Simulation summary

| Formula | Case | Theory | Remark | Result |
|---|---|---|---|---|
| Si(100) 2×1 with both atoms of every dimer bearing one Cl | etch step (*Ge)2SiCl2 + Cl(g) → (*Ge)SiCl3 + *Ge• (Cl• breaking the Si-Ge back bond, from the Si side; once the site has reacted with 1 Cl2; Ge in place of two of the site's Si neighbours), 1.18 nm² cell | r²SCAN+rVV10 | includes the strain of a crowded layer; the saddle may be that of another motion | Si-Cl distance at the transition state (a bond that the reaction forms) 3.87 Å; Si-Ge distance at the transition state (a bond that the reaction breaks) 2.46 Å; lower bound on the transition state's imaginary frequency 16 cm-1 |
| a-SiO₂ (1.4 free OH nm⁻²) | etch step (*O)3SiF + HCl(g) → (*O)2SiClF + *OH (HCl breaking the Si-O back bond), at the Si that starts bonded to F at 1.58, O at 1.62, O at 1.64 and O at 1.66 Å, whose 1.66 Å bond breaks, 1.45 nm² cell | r²SCAN+rVV10 | one patch of a glass that a learned potential made; one site of one small amorphous model; the surface is metastable, as it has a lower form | Si-Cl distance at the transition state (a bond that the reaction forms) 2.84 Å; O-H distance at the transition state (a bond that the reaction forms) 1.06 Å; Cl-H distance at the transition state (a bond that the reaction breaks) 1.77 Å; Si-O distance at the transition state (a bond that the reaction breaks) 1.87 Å |
| bare Ru(0001) | reaction Cl* + SiMe3* → SiMe3Cl (ligand's removal by a reducing agent's fragment; following SiMe3Cl → SiMe3* + Cl*; the grafted Si is bonded to three Ru of the surface), 1.01 nm² cell | r²SCAN+rVV10 | - | Si-Cl distance at the transition state (a bond that the reaction forms) 2.38 Å; Si-Ru distance at the transition state (a bond that the reaction breaks, shortest of 3) 3.31 Å; Si-Ru distance at the transition state (a bond that the reaction breaks, longest of 3) 4.02 Å; Cl-Ru distance at the transition state (a bond that the reaction breaks, shortest of 3) 2.51 Å; Cl-Ru distance at the transition state (a bond that the reaction breaks, longest of 3) 3.73 Å; C-Ru distance at the transition state (a bond that the reaction breaks, shorter of two) 3.83 Å |
| chlorine-terminated Si(001)-2×1 surface | reaction SiH3(g) + Cl* → SiH3Cl(g) (abstraction by a radical) at a surface Ge atom next to Ge, 2.36 nm² cell | r²SCAN+rVV10 | - | Si-Cl distance at the transition state (a bond that the reaction forms) 3.04 Å; Ge-Cl distance at the transition state (a bond that the reaction breaks) 2.20 Å; lower bound on the transition state's imaginary frequency 62 cm-1 |
| bare copper(111) | reaction Si(nPr)Cl3 → Si(nPr)Cl2* + Cl* (Si(nPr)Cl3 = trichloro(propyl)silane), 0.88 nm² cell | r²SCAN+rVV10 | - | Si-Cl distance at the transition state (a bond that the reaction breaks) 2.22 Å; lower bound on the transition state's imaginary frequency 154 cm-1; zero-point correction to the transition-state energy (relative to the separated reactants) -0.05 eV |